Calculated properties

B3LYP-D4/C-PCM with no outer waters run on monocation [Bi(NO₃)(OH)(H₂O)₅]⁺ in water solution, distorted pentagonal bipyramidal, singlet, ligand bound by 1 O; ligand, in any protonation state: nitrate finished: O-H bond length of the most positive H = 0.972 Å, zero-point energy = 394.8 kJ/mol, coordination number of Bi = 7
B3LYP-D4/C-PCM with no outer waters run on dication [Mn(C₂H₇NO)₂(H₂O)₂]²⁺ in water, distorted octahedral, sextet, ligand bound by 2 alcohol OH and 2 amine N, protonated at coordinated alcohol O ×2; ligand, in any protonation state: ethanolamine finished: O-H bond length of the most positive H = 0.971 Å, zero-point energy = 652.5 kJ/mol, coordination number of Mn = 6
B3LYP-D4/C-PCM with no outer waters run on aqueous [Hg(HSO4)(H2O)5]⁺, octahedral, singlet, ligand bound by 1 sulfuryl O, protonated at sulfuryl O; ligand, in any protonation state: sulfate finished: O-H bond length of the most positive H = 0.972 Å, zero-point energy = 392.4 kJ/mol, coordination number of Hg = 6
B3LYP-D4/C-PCM with no outer waters run on [Ru(C₅H₇O₂)(OH)(H₂O)₃] in aqueous solution, octahedral, singlet, ligand bound by 2 carbonyl O; ligand, in any protonation state: acetylacetonate finished: O-H bond length of the most positive H = 0.971 Å, zero-point energy = 522.7 kJ/mol, coordination number of Ru = 6
B3LYP-D4/C-PCM with no outer waters run on [As(C₄H₃O₆)(OH)]⁻ in aqueous solution, trigonal pyramidal, singlet, ligand bound by 1 alcohol O and 1 carboxyl O, protonated at alcohol O; ligand, in any protonation state: L-tartrate finished: O-H bond length of the most positive H = 0.984 Å, zero-point energy = 249.3 kJ/mol, coordination number of As = 3
B3LYP-D4/C-PCM with no outer waters run on monocation [PbBr(H₂O)₄]⁺ in water solution, roughly square pyramidal, singlet finished: O-H bond length of the most positive H = 0.972 Å, zero-point energy = 246.8 kJ/mol, coordination number of Pb = 5
B3LYP-D4/C-PCM with no outer waters run on [MoO₃(C₇H₄O₃)(H₂O)]2− in water, distorted octahedral, singlet, ligand bound by 1 carboxyl O and 1 phenolic O; ligand, in any protonation state: salicylate finished: O-H bond length of the most positive H = 0.970 Å, zero-point energy = 340.9 kJ/mol, coordination number of Mo = 6
B3LYP-D4/C-PCM with no outer waters run on aqueous [Ag(SO4)(OH)]²⁻, linear, singlet, ligand bound by 1 sulfuryl O; ligand, in any protonation state: sulfate finished: O-H bond length of the most positive H = 0.969 Å, zero-point energy = 73.3 kJ/mol, coordination number of Ag = 2
B3LYP-D4/C-PCM with no outer waters run on aqueous [Ru(NH₃)₂(H₂O)₄]4+ complex, geometry: octahedral, multiplicity: 3 finished: O-H bond length of the most positive H = 0.978 Å, zero-point energy = 474.3 kJ/mol, coordination number of Ru = 6
B3LYP-D4/C-PCM with no outer waters run on [Sn(HSO₄)(SO₄)(OH)(H₂O)₃] in aqueous solution, octahedral, singlet, ligand bound by 2 sulfuryl O, protonated at sulfuryl O; ligand, in any protonation state: sulfate finished: O-H bond length of the most positive H = 0.976 Å, zero-point energy = 353.6 kJ/mol, coordination number of Sn = 6
B3LYP-D4/C-PCM with no outer waters run on aqueous [WOF3(OH)2]²⁻, octahedral, doublet finished: O-H bond length of the most positive H = 0.970 Å, zero-point energy = 90.0 kJ/mol, coordination number of W = 6
B3LYP-D4/C-PCM with no outer waters run on [Ti(C₆H₆O₇)(OH)(H₂O)₂] in aqueous solution, distorted octahedral, doublet, ligand bound by 1 alcohol OH and 2 carboxyl O, protonated at carboxyl O and coordinated alcohol O; ligand, in any protonation state: citrate finished: O-H bond length of the most positive H = 0.971 Å, zero-point energy = 503.0 kJ/mol, coordination number of Ti = 6
B3LYP-D4/C-PCM with no outer waters run on [Ag(C₅H₇O₂)(OH)]⁻ in aqueous solution, linear, singlet, ligand bound by 1 C; ligand, in any protonation state: acetylacetonate finished: O-H bond length of the most positive H = 0.969 Å, zero-point energy = 319.1 kJ/mol, coordination number of Ag = 2
B3LYP-D4/C-PCM with no outer waters run on [Ti(C₂O₄)₂(OH)(H₂O)]⁻ in aqueous solution, distorted octahedral, singlet, ligand bound by 4 carboxyl O; ligand, in any protonation state: oxalate finished: O-H bond length of the most positive H = 0.972 Å, zero-point energy = 238.5 kJ/mol, coordination number of Ti = 6
B3LYP-D4/C-PCM with no outer waters run on aqueous [Ru(NH₃)₃(H₂O)₄]4+ complex, monocapped trigonal prismatic, singlet finished: O-H bond length of the most positive H = 0.976 Å, zero-point energy = 604.1 kJ/mol, coordination number of Ru = 7
B3LYP-D4/C-PCM with no outer waters run on aqueous [Au(C2H6NO)(H2O)2]²⁺, square planar, singlet, ligand bound by 1 alcohol O and 1 amine N; ligand, in any protonation state: ethanolamine finished: O-H bond length of the most positive H = 0.977 Å, zero-point energy = 374.6 kJ/mol, coordination number of Au = 4